DFT results

## a-InGaZnO4 at a low density of 4.75 g/cm³, O atom (neighbours Ga at 1.94 Å (which has 4 O), Zn at 2.00 Å (4 O), In at 2.17 Å (5 O), In at 2.25 Å (5 O); 1.8 Å from the defect) at an O vacancy (charge +2; the missing O was bonded to 2 In and 1 Ga; nearest metals Ga at 1.7 Å, In at 2.5 Å, In at 2.7 Å, Zn at 3.1 Å and In at 3.4 Å), 1 eV broadening, energy scale calibrated to ZnO's measured peak
r2SCAN with half a core hole results
remark: such values missed their lab check; a learned potential made the glass
onset energy of the oxygen K-edge NEXAFS spectrum at the 0.25 Mb level: 532.00 eV
O K-edge XAS centroid (528–548 eV): 538.86 eV
1st peak energy in O K-XANES (of 3 peaks): 534.5 eV
energy position of oxygen K-edge XANES peak 2 of 3: 537.9 eV
O K-edge absorption peak energy (3rd of 3 peaks): 546.5 eV

## amorphous In-Ga oxide (In:Ga = 1:2), O atom (neighbours In at 2.12 Å (which has 5 O), In at 2.12 Å (6 O), Ga at 2.13 Å (5 O), In at 2.20 Å (6 O)), defect-free, quenched sample 5, 1 eV broadening, energy scale calibrated to ZnO's measured peak
LAK with a full core hole on r2SCAN geometries results
remark: such values missed their lab check; a learned potential made the glass
onset energy of the oxygen K-edge NEXAFS spectrum at the 0.25 Mb level: 531.57 eV
O K-edge XAS centroid (528–548 eV): 538.54 eV
1st peak energy in O K-XANES (of 4 peaks): 533.0 eV
energy position of oxygen K-edge XANES peak 2 of 4: 535.7 eV
O K-edge absorption peak energy (3rd of 4 peaks): 537.7 eV
location of the 4th of 4 maxima in the O K-edge absorption cross-section: 540.6 eV